| Crystal | Symmetry | Case | Theory | Remark | Result | measured |
|---|---|---|---|---|---|---|
| Ge3Sn2SiN8 | Pm | - | vdW-DF-C09 | - | E_f -0.25 eV atom⁻¹ | - |
| B3 AlP (110) | - | 13.5 Å film | PBE+D3(BJ) | - | computed electronic band gap 1.11 eV | bulk AlP (F-43m): band gap = 2.45 eV (300 K, indirect) |
| NbTiSi2 (010) | No. 71 | 8.9 Å film | vdW-DF2 | doubtful: it includes the strain energy of another functional's geometry | surface energy per unit area 1.00 J/m^2 | - |
| TiN | P63/mmc | - | PBEsol | - | near-Fermi-level density of states (DOS, window half-width ≈ 0.4 eV) 0.365 states/eV per atom | - |
| Ga4AlPAs4 | I-4m2 | (100) surface, 4.0 Å film | HSE06 | - | CBM depth below vacuum 3.43 eV | - |
| In2O3 (100) | No. 60 | 11.9 Å film | PBEsol | - | ionization energy 5.89 eV | In2O3 (Ia-3): ionisation energy = 8.15 eV |
| Mo2Fe | Fmmm | - | PW91 | - | total magnetic moment per atom 0.72 Bohr magnetons per atom | - |
| ReWS4 | No. 8 | two-dimensional crystal, 1 layer | PBE+D3(BJ) | - | E_f -0.58 eV atom⁻¹ | - |